Calculated properties

Task: estimate the rev-vdW-DF2 result for cyclo[CH2CH2CH2CHCH]* on Cu(111).
Answer: longest carbon-carbon bond length in the adsorbate 1.54 angstrom

Task: estimate the rev-vdW-DF2 result for cyclo[CH(CH3)CH2CH2CH2CH2]* on Ru(0001).
Answer: longest carbon-carbon bond length in the adsorbate 1.55 angstrom and r(C–H) within the adsorbate 1.14 angstrom

Q: What does rev-vdW-DF2 give for Ti(HN(CH3)2)CpN adsorbed on N/Ti-terminated TiN(100)?
A: The longest carbon-carbon bond length in the adsorbate is 1.44 angstrom.

Q: What does rev-vdW-DF2 give for cyclo[C(CH2CH3)(SiI3)CHCHCHCH]* on Si-terminated CoSi2(111)?
A: The longest carbon-carbon bond length in the adsorbate is 1.54 angstrom, the r(C–Si) within the adsorbate is 1.93 angstrom and the longest silicon-iodine bond length in the adsorbate is 2.50 angstrom.

Q: What does rev-vdW-DF2 give for Al(C2H5)2Cp adsorbed on Al/Sc-terminated Al3Sc(111)?
A: The longest carbon-carbon bond length in the adsorbate is 1.55 angstrom.

Q: What does rev-vdW-DF2 give for Mo(CH2CHCH2)Cp(CO)2 adsorbed on Mo(321) (remark: some starts fell apart, so it may be short-lived)?
A: The longest carbon-carbon bond length in the adsorbate is 1.47 angstrom and the longest carbon-oxygen bond length in the adsorbate is 1.32 angstrom.

Task: estimate the rev-vdW-DF2 result for Al(hfac) adsorbed on Al-terminated θ-CuAl2(001) (hfac: hexafluoroacetylacetonate).
Answer: longest carbon-carbon bond length in the adsorbate 1.52 angstrom and longest carbon-fluorine bond length in the adsorbate 1.39 angstrom